At the r2SCAN+rVV10 level, a parallel-plate capacitor of wurtzite-type Al0.67Sc0.33N(0001) with both Mo(110) plates grounded (8 cation planes thick, ordered alloy with zigzag chains of the rarer cation, bcc Mo strained to fit the film, single domain, with 1/3 F added for each outermost cation at its top interface, polarized away from the top interface, planes counted from the interface that the polarization points away from) (remark: not checked against measurements; an interface reacted) shows an out-of-plane polar cation-anion offset in cation plane 1 of 0.80 Å, an out-of-plane polar cation-anion offset in cation plane 2 of 0.53 Å, an out-of-plane polar cation-anion offset in cation plane 3 of 0.50 Å, an out-of-plane polar cation-anion offset in cation plane 4 of 0.51 Å, an out-of-plane polar cation-anion offset in cation plane 5 of 0.51 Å and an out-of-plane polar cation-anion offset in cation plane 6 of 0.51 Å. According to r2SCAN molecular dynamics, a recoiling Te atom in antimony telluride (tetradymite structure, primary knock-on atom coordinated by 3 Sb, 140-atom simulation cell at 0 K with the r2SCAN+rVV10 lattice, recoil roughly parallel to one bond, toward the neighbour (about 3° off), 3° from the nearest bond direction, 53° from [0001], straight-line path passing 0.2 Å from the Sb atom 3.0 Å ahead, single 35.7 eV recoil event) has a kinetic energy of the struck atom (at 77.41 fs) of 0.64 eV, a kinetic energy of the struck atom (at 116.74 fs) of 0.53 eV, a kinetic energy of the struck atom (at 174.71 fs) of 0.73 eV, a kinetic energy of the struck atom (at 260.64 fs) of 0.48 eV, a kinetic energy of the struck atom (at 394.69 fs) of 0.20 eV and a kinetic energy of the struck atom (at 589.69 fs) of 0.19 eV.